{"formula": "interstitial H in amorphous SnO2", "case": "156-atom sample no. 3, Fermi level at the conduction band minimum, against ½H2", "xc": "r2SCAN", "remark": "a learned potential made the glass; the activation energy is too high, to judge by measurements on In-Ga-Zn oxides", "lowest formation energy plus long-range migration barrier (charge +1) [eV]": -0.70}